DFT results

DFT (PBEsol) predicts that Ge₂ScY (Pmc2₁, No. 26) has a cell volume per atom of 20 Å³ per atom.

hybrid DFT (HSE06) predicts that Hf₂O₆Ti (P4₂/mnm, No. 136) has a cell volume per atom of 12 Å³ per atom.

DFT (r2SCAN) gives CsAlTe2 (I4/mcm) a cell volume per atom of 38 Å³ per atom.

DFT (PBEsol) gives ordered Ga₀.₅Al₀.₅Sb₀.₅As₀.₅ (Cm, No. 8) a cell volume per atom of 26 Å³ per atom.

rev-vdW-DF2 gives SnBiSe3 (R-3) a cell volume per atom of 29 Å³ per atom.

DFT (PBEsol) gives Ag₅Sn (C2/m, No. 12) a cell volume per atom of 18 Å³ per atom.

MACE-MPA-0 (machine-learned potential) predicts that Au₂Co₂NiPt₃ (P-1, No. 2) has a cell volume per atom of 15 Å³ per atom.

DFT (r2SCAN) gives AuPt₂Sr₆ (P-31m, No. 162) a cell volume per atom of 39 Å³ per atom.

MACE-MPA-0 (machine-learned potential) gives As₂NaO₇Sc (C2, No. 5) a cell volume per atom of 14 Å³ per atom.

MACE-MPA-0 (machine-learned potential) predicts that ZrFeSb (P63mc) has a cell volume per atom of 18 Å³ per atom.

DFT (PBEsol) predicts that GeO₃Zn (Pnma, No. 62) has a cell volume per atom of 9 Å³ per atom.

PET-MAD-S 1.6 (machine-learned potential) gives Ir₂Ti (Cmmm, No. 65) a cell volume per atom of 15 Å³ per atom.